formula, case, theory, remark, surface energy [J/m²], water coverage [H2O per nm²]
(201) surface of antipolar orthorhombic (Pbca) HfO2, "long axis a, with water at a chemical potential of -1.0 eV from a free molecule's energy at 0 K, lowest termination found", r2SCAN+rVV10, not checked against measurements, 1.99, 0